Simulation summary

| crystal | symmetry | functional | remark | net magnetic moment [μB per atom] |
|---|---|---|---|---|
| Cr2AgAs2S4 | No. 166 | DFT-r2SCAN | the magnetic order is undecided | 0.6 |